DFT (PBEsol) gives SrMnSbF (space group P4/nmm) a calculated band gap of 0.33 eV.